Simulation summary

| Formula | Symmetry | System | Method | V/N [Å³/atom] |
|---|---|---|---|---|
| monoclinic Li₂RbCsBrCl₃ | #8 | - | r2SCAN | 29.6 |
| triclinic GaAlZn₃CdNa₂S₈ | #1 | - | PBEsol | 21.7 |
| rhombohedral AlGa₂InO₆ | #148 | at 10 GPa | PBEsol | 10.0 |
| CSi3 | P2/m | - | PBEsol | 14.7 |
| tetragonal AlNiRuTi | #99 | - | LDA | 12.8 |
| rhombohedral PbCdF₆ | #148 | - | r2SCAN | 15.6 |
| orthorhombic ZnNiRhAl | #44 | - | HISS | 12.4 |
| BaSF6 | C2 | - | PBEsol | 16.1 |